Computed values

At the SCAN level, Br3Cl3LiRbSn (space group P1) (remark: doubtful: it includes the strain energy of another functional's geometry) shows a ΔE_mix vs. P312 RbLiSnCl6 and P312 RbLiSnBr6 of -0.428 meV/atom.
At the AM05 level, RbLiSnBr5Cl (space group P1) shows a ΔE_mix vs. P312 RbLiSnCl6 and P312 RbLiSnBr6 of -0.672 meV/atom.